Calculations on Ca single atom on a free-standing 1H-WS2 monolayer with a single O-for-S substitution in the top S layer with r2SCAN+rVV10 (remark: this method missed its lab check) yield a binding energy at the most stable site, relative to the free atom (positive = bound) of 1.99 eV, a transition-state energy for penetration relative to the free atom of 5.24 eV, an energy at the most stable site relative to bulk Ca of 0.25 eV, a saddle-point energy for Ca permeation through the sheet, relative to bulk Ca of 7.47 eV, a ΔE_min (ref. adatom on pristine sheet) of -0.77 eV and an energy at the top of the pass-through path measured from the adatom state on the pristine monolayer of 6.45 eV.

Calculations on the reaction Ti(N(CH3)2)2Cl2* → Ti(CH3NCH2)(N(CH3)2)Cl2* + H* on Si-terminated C54-TiSi2(111) precovered with 13.9 H per nm² (simulation cell of 1.36 nm² in the surface plane) with r2SCAN+rVV10//rev-vdW-DF2 (remark: the same calculation in rev-vdW-DF2 missed its lab check on clean surfaces' barriers; the surface itself rearranges; may include a further rebuilding of the surface) yield a forward barrier E_a,fwd, referenced to the adsorbed reactant of 1.45 eV and a transition-state energy referenced to the vapour-phase reactant of 0.76 eV.

Calculations on an ordered monolayer of the alkyne C8H6 (R-C≡CH → RCC* + ½ H2, R = phenyl) on bare Au(111) (3.92 molecules per nm², 2 per cell) with rev-vdW-DF2 (remark: without the herringbone reconstruction) yield an average number of bonds to the surface of 3 per molecule and an average length of the bonds between the molecule's carbon and surface gold of 2.24 Å.

Calculations on a Ga atom (neighbours O at 1.86, 1.89, 2.07 and 2.10 Å; H at 1.67 Å; nearest metal Zn at 2.83 Å; 1.67 Å from the defect) at an O vacancy holding one H (charge +1; as H on metal; the missing O was bonded to 1 Ga and 3 Zn; nearest metals Ga at 1.9 Å, Zn at 2.0 Å, Zn at 2.5 Å, Zn at 2.6 Å and Zn at 3.5 Å) in amorphous Ga-Zn oxide (Ga:Zn = 1:2) with HSE06 ΔSCF on r2SCAN geometries (remark: not checked against measurements; a learned potential made the glass; without the cell's charged background, about 0.2 eV higher per unit of positive charge) yield a Ga 2p core-level binding energy shift relative to the Ga average in the defect-free film of 0.28 eV.